Simulation summary

With MACE-MPA-0 (machine-learned potential), we obtain for trigonal Hf₂ZnNi₃Al₂ (P3m1) a G_Hill of 76.71 GPa, an isotropic Young's modulus in the Voigt–Reuss–Hill (VRH) scheme of 195.9 GPa, a second-order elastic constant C11 of 249.7 GPa, a second-order elastic constant C12 of 99.42 GPa, a second-order elastic constant C13 of 85.34 GPa and a second-order elastic constant C33 of 276.3 GPa.